Calculated properties

* Ca2Hf2N3 [R-3m], spin-orbit: if heavy: Ziman's formula (on r2SCAN's electron-phonon coupling, with PBEsol's spin-orbit correction) r2SCAN phonon-limited temperature coefficient of resistivity α at room temperature with any correction for spin-orbit coupling 0.417 % per K